crystal & space group & system & method & work function Φ [eV] \\
\hline
Rh$_{5}$W & #189 & (10-10)-oriented surface, 4.1 Å film & HSE06 & 3.90 \\
Co$_{3}$W & - & film with its surfaces parallel to the (100) planes, about 8 Å thick ({0001} on the underlying hexagonal axes), with Cu for the outermost Co & r²SCAN & 5.10 \\
Sc4BBrCl4 & C2/m & (010) surface, 7.1 Å film & r²SCAN & 2.71 \\
Pd$_{3}$Ta & #59 & (1 0 0)-oriented surface, 11.3 Å film & LDA & 5.17 \\